Simulation summary

r2SCAN+rVV10 predicts that a-Si$_{0.63}$Ca$_{0.37}$O$_{x}$N$_{y}$ (N/(N+O) = 0.48) (remark: a learned potential made the glass) has a material density of 2.90 g cm⁻³. r2SCAN+rVV10 gives a-As$_{14}$Sb$_{16}$Se$_{70}$ (remark: a learned potential made the glass) a specific heat capacity in the harmonic approximation at 100 K of 0.216 kJ/(kg K), a specific heat capacity in the harmonic approximation at 150 K of 0.251 kJ/(kg K), a specific heat capacity in the harmonic approximation at 200 K of 0.267 kJ/(kg K), a specific heat capacity in the harmonic approximation at 250 K of 0.276 kJ/(kg K), a specific heat capacity in the harmonic approximation at 300 K of 0.281 kJ/(kg K) and a specific heat capacity in the harmonic approximation at 400 K of 0.286 kJ/(kg K). r2SCAN+rVV10 predicts that a-HfO$_{2}$-TiO$_{2}$-Ta$_{2}$O$_{5}$ (35.8 mol% TiO$_{2}$ and 15.6 mol% Ta$_{2}$O$_{5}$, balance HfO$_{2}$) (remark: a learned potential made the glass) has a Cahill–Pohl κ$_{min}$ at 300 K of 0.94 W/m-K, a Cahill-Pohl lower limit to the thermal conductivity at high T of 1.0 W/m-K, a v$_{L}$ of 4.93 km/s and a transverse sound velocity of 2.54 km/s. r2SCAN+rVV10 predicts that a-Si$_{0.81}$Y$_{0.14}$Al$_{0.05}$O$_{x}$N$_{y}$ (N/(N+O) = 0.19) (remark: a learned potential made the glass) has an ε$_{∞}$ of 2.79 and a static dielectric constant of 6.73. r2SCAN+rVV10 predicts that a-Sb$_{36}$Se$_{22}$Te$_{42}$ (remark: a learned potential made the glass) has a material density of 5.61 g cm⁻³. r2SCAN+rVV10 gives a-Ta$_{2}$O$_{5}$-HfO$_{2}$ (34.2 mol% Ta$_{2}$O$_{5}$, balance HfO$_{2}$) (remark: a learned potential made the glass) a specific heat capacity in the harmonic approximation at 100 K of 0.120 kJ/(kg K), a specific heat capacity in the harmonic approximation at 150 K of 0.177 kJ/(kg K), a specific heat capacity in the harmonic approximation at 200 K of 0.221 kJ/(kg K), a specific heat capacity in the harmonic approximation at 250 K of 0.255 kJ/(kg K), a specific heat capacity in the harmonic approximation at 300 K of 0.280 kJ/(kg K) and a specific heat capacity in the harmonic approximation at 400 K of 0.313 kJ/(kg K). r2SCAN with HSE06's shift gives a-Sb$_{17}$Si$_{21}$Te$_{62}$ (remark: a learned potential made the glass) an optical constant n at 1550 nm of 3.529. r2SCAN+rVV10 predicts that a-Hf$_{0.34}$Al$_{0.31}$Si$_{0.29}$La$_{0.06}$O$_{x}$N$_{y}$ (N/(N+O) = 0.13) (remark: a learned potential made the glass) has an ε$_{∞}$ of 3.48 and a static dielectric constant of 12.2. r2SCAN+rVV10 gives a-Ga$_{0.65}$In$_{0.27}$Zn$_{0.08}$O$_{1.46}$ (remark: a learned potential made the glass; this method failed its lab check; its conductivities tend to be low) an Allen–Feldman thermal conductivity κ$_{AF}$ at 300 K of 0.839 W/m-K and a thermal diffusivity at 300 K of 0.324 mm²/s. r2SCAN gives an interstitial B atom ($\mathrm{B_{i}}$) in a-Al$_{0.4}$O$_{0.6}$ (mean over sites) (remark: the same calculation in HSE06 failed its lab check; a learned potential made the glass) a triple donor level (3+/2+) above E$_{v}$ of 3.31 eV, a double donor level (2+/+) above E$_{v}$ of 1.85 eV and a transition level (3+/+) above E$_{v}$ of 2.58 eV. r2SCAN+rVV10 gives amorphous Al65Si16Hf10Zr9 oxide (remark: a learned potential made the glass) a Cahill–Pohl κ$_{min}$ at 300 K of 1.3 W/m-K, a Cahill-Pohl lower limit to the thermal conductivity at high T of 1.5 W/m-K, a v$_{L}$ of 6.78 km/s and a transverse sound velocity of 3.67 km/s. r2SCAN+rVV10 predicts that a-Se$_{92}$Sn$_{8}$ (remark: a learned potential made the glass) has a material density of 4.38 g cm⁻³.